Simulation summary

Compound	Space group	Method	Result
Ba2CaCeGd2Cu2Ti2O14	P4mm	r2SCAN+U	mean Bader charge (Ba) 1.58 e; mean Bader charge (Ca) 1.60 e; mean Bader charge (Ce) 2.36 e; mean Bader charge (Gd) 2.14 e; mean Bader charge (Cu) 1.12 e; mean Bader charge (Ti) 2.36 e
tetragonal Ba4P2O	#107	r2SCAN+rVV10	mean Bader charge (Ba) 1.34 e; mean Bader charge (P) -1.94 e; mean Bader charge (O) -1.47 e
rhombohedral La8GeAs3Se4	#166	r2SCAN+rVV10	mean Bader charge (La) 1.61 e; mean Bader charge (Ge) -1.89 e; mean Bader charge (As) -1.77 e; mean Bader charge (Se) -1.43 e
rhombohedral Rb2CoPdCl6	#166	r2SCAN+U	mean Bader charge (Rb) 0.88 e; mean Bader charge (Co) 1.27 e; mean Bader charge (Pd) 0.89 e; mean Bader charge (Cl) -0.65 e
Cu2ZnOsO6	C2/c	r2SCAN+U	mean Bader charge (Cu) 0.98 e; mean Bader charge (Zn) 1.40 e; mean Bader charge (Os) 2.75 e; mean Bader charge (O) -1.02 e
CdS2O6F2	P-3	r2SCAN+rVV10	mean Bader charge (Cd) 1.52 e; mean Bader charge (S) 4.10 e; mean Bader charge (O) -1.38 e; mean Bader charge (F) -0.72 e
orthorhombic MgCdSnO4	#74	r²SCAN	mean Bader charge (Mg) 1.76 e; mean Bader charge (Cd) 1.27 e; mean Bader charge (Sn) 2.51 e; mean Bader charge (O) -1.39 e
orthorhombic Mg8Ag2In	#44	r²SCAN	mean Bader charge (Mg) 1.33 e; mean Bader charge (Ag) -3.66 e; mean Bader charge (In) -3.30 e